DFT results

Formula & Space group & Method & Calculated electronic band gap [eV] \\
\hline
ZnHg₃Te₄ & Amm2 & GGA-PBEsol & 0.00 \\